Simulation summary

TiPH (F-43m, no. 216) by rVV10 => computed band gap 0.00 eV
ilmenite-type MgSnO3 (R-3) by HSE06 hybrid DFT => computed band gap 4.48 eV; vs lab value: MgSnO3 (phase not stated): optical gap = 3.38 eV (film, direct allowed, spray-deposited from 1:1 Mg:Sn solution, annealed at 500 C, Tauc plot)
Ga2CS (I-42d, no. 122) by DFT (PBEsol) => computed band gap 1.61 eV
ScIn2AlN4 (Cmmm), at 6 GPa by HSE06 hybrid DFT => computed band gap 2.45 eV
CrAl3 (I4/mmm, no. 139) by r²SCAN-L => computed band gap 0.00 eV
YCoAl2 (Cmcm, no. 63), +0.5% uniaxial strain along [100] by HSE06 hybrid DFT => computed band gap 0.00 eV
CdInSbSe (R3m, no. 160), on the lattice of CdGaSbSe by HSE06 hybrid DFT => computed band gap 0.54 eV
Pb2Sn2Se2STe (Cm, no. 8) by HSE06 hybrid DFT => computed band gap 0.54 eV
HfO2 (Pca21), +1% biaxial strain in the (100) plane by mBJ => computed band gap 5.98 eV; vs lab value: unstrained HfO2 (phase not stated): band gap = 5.8 eV (approximate)
D03 Cu3Al, +2% uniaxial strain along [001], other dimensions held by HSE06 hybrid DFT => computed band gap 0.00 eV
CaB2Se4 (Cccm, no. 66), on the lattice of CaB2S4 by N12 => computed band gap 1.14 eV
Hg2Cd3S4Se (R3m), +3% biaxial strain in the (0001) plane, other dimensions held by HISS => computed band gap 1.08 eV